Calculated properties

1. pristine Cu(111), ordered monolayer of the thiol C12H26S (R-SH → RS* + ½ H2, R = dodecyl), 5.21 molecules/nm², 2 per cell: optB88-vdW on rev-vdW-DF2 geometries (remark: not checked against measurements; without the metal adatoms that real thiolates bind) reaction energy per molecule (from the uncoated surface and the gas, negative if favourable) -2.44 eV